Calculated properties

compound, symmetry, theory, result
ordered GeS0.2Se0.4Te0.4, "I4mm, tetragonal", r2SCAN+SOC, volume 24.4 Å³/atom
Li2PdCu9, P-3m1, DFT-LDA, density of states within about 0.4 eV of the Fermi level 0.311 states/eV per atom